Computed values

When the (010) surface of In4GaAs2Sb3 (Cm) (4.4 Å film) is calculated with SevenNet-0+D3(BJ) (machine-learned potential), the surface energy γ is 0.47 J/m2.

We ran LDA on a (10-10)-oriented ordered Mg₀.₅Zn₀.₅O surface (#166) (t_film = 4.4 Å) and found that its electron affinity (EA) is 3.15 eV.

When RuNiAl2 (P4/mmm) is calculated with LAK, the density of states within about 0.4 eV of the Fermi energy is 0.341 states/eV per atom.

When T′-phase neodymium copper oxide is calculated with PBE, the net magnetic moment μ is 0.82 μB/atom.